First-principles data

C8H2Cu2N12O in C2/c, monoclinic was studied in r²SCAN+rVV10, where its elastic stiffness C44 equals 19.1 GPa, its elastic stiffness C55 equals 20.1 GPa, its elastic stiffness C66 equals 12.4 GPa, its elastic stiffness C15 equals -3.0 GPa, its elastic stiffness C25 equals 7.3 GPa and its elastic stiffness C35 equals 1.2 GPa.
BiSn2Ag7Mg2 in Cmmm, orthorhombic was studied in HSE06, where its calculated Eg^SOC equals 0.00 eV.
Within HSE06, Zn3(PO4)2·4H2O in P-1 is found to have a calculated smallest direct gap of 6.11 eV and a calculated Eg^SOC of 6.01 eV.
Within r²SCAN+rVV10, MnZn4Po5 in I-4 is found to have a number of 3d electrons per manganese atom in filled states of 5.3, a centroid of the occupied Mn 3d PDOS (E_VBM = 0) of -3.29 eV, a number of 3d electrons per zinc atom in filled states of 10, a centroid of the occupied Zn 3d PDOS (E_VBM = 0) of -7.02 eV, a number of 6p electrons per polonium atom in filled states of 5.0 and a centroid of the occupied Po 6p PDOS (E_VBM = 0) of -2.32 eV.
TiMg4N4 in P-1, triclinic was studied in r²SCAN, where its principal EFG component Vzz at the Ti site equals -5.54 ×10²¹ V/m², its electric field gradient asymmetry η at the titanium nucleus equals 0.31, its unsigned quadrupole coupling constant (QCC) of Ti equals 33.1 MHz and its highest NQR transition frequency for Ti equals 7.02 MHz.
chromium arsenate in I4_1md, tetragonal was studied in r²SCAN+U, where its number of 2p electrons per oxygen atom in filled states equals 4.9 and its centroid of the occupied O 2p PDOS (E_VBM = 0) equals -4.20 eV.
Within r²SCAN, Zn2Rh2B in P4/mbm, tetragonal is found to have a Fermi-level density of states of 0.25 per eV per atom.
Within r²SCAN+rVV10, CuSn2Sb3 in Cc is found to have an elastic stiffness C46 of -6.4 GPa.
Within r²SCAN, In5PtNa in P4/mmm, tetragonal is found to have a heat of formation of -0.34 eV/atom.
Within r²SCAN+rVV10 shifted to the HSE06 gap, C6H8N2O4 in P2_1/c, monoclinic is found to have an index of refraction at 589 nm along a principal axis tilted 18° from a of 1.48, a RI at 589 nm (along b) of 1.70 and a RI at 589 nm (10° from the c axis) of 1.79.
Ru3MgY2 in P6_3/mmc, hexagonal was studied in r²SCAN, where its principal EFG component Vzz at the Ru site equals 3.17 ×10²¹ V/m², its electric field gradient asymmetry η at the ruthenium nucleus equals 0.99, its unsigned quadrupole coupling constant (QCC) of Ru equals 35.2 MHz and its highest NQR transition frequency for Ru equals 9.33 MHz.
ZnNi4Ca2As3 in P-4m2, tetragonal was studied in r²SCAN, where its Im ε_inter at ħω = 0.5 eV equals 58, its Im ε_inter at ħω = 0.75 eV equals 29, its Im ε_inter at ħω = 1 eV equals 22, its Im ε_inter at ħω = 1.25 eV equals 20, its Im ε_inter at ħω = 1.5 eV equals 16 and its Im ε_inter at ħω = 2 eV equals 14.
Within r²SCAN, NiCo2Ca4C5 in C2/m, monoclinic is found to have an unsigned quadrupole coupling constant (QCC) of Ni of 24.1 MHz and a highest NQR transition frequency for Ni of 12.1 MHz.
Within r²SCAN+rVV10, C15H13ClN4O2 in P-1, triclinic is found to have a calculated smallest direct gap of 2.71 eV.
Within HSE06, C18H24Cl2N4O2 in P-1, triclinic is found to have a calculated smallest direct gap of 4.61 eV and a calculated Eg^SOC of 4.61 eV.
Sc2MgIr2 in Immm was studied in r²SCAN, where its unsigned quadrupole coupling constant (QCC) of Mg equals 17.9 MHz and its highest NQR transition frequency for Mg equals 5.07 MHz.